Computed values

* Cs2PtC2 [P-3m1], (11-20) surface, 11.5 Å film: PBE conduction band minimum below the vacuum level 1.18 eV
* Sn4S3Se [#6], sheet, 2 layers: rev-vdW-DF2 (remark: doubtful) conduction band minimum below the vacuum level 3.66 eV
* MoWTe4 [#12], sheet, 4 layers: r2SCAN+rVV10 conduction band minimum below the vacuum level 3.89 eV
* InGaAlP3(010) [#8], 6.0 Å film: LAK conduction band minimum below the vacuum level 4.70 eV